DFT results

When Cs₂MnF₂Cl₄ (100) (space group I4/mmm) (3.4 Å thick) is calculated with HSE06, the ionization energy is 7.3 eV.
We ran LDA on a sheet of MgMn2Cl6 (space group C2/m) (2 layers) (remark: not the ground state) and found that its ionization energy is 6.7 eV.